formula	space group	functional	wavelength of the reflectance dip [nm]	dip reflectance [%]
Sc3Ni2Cu	P4/mmm	r2SCAN	570	33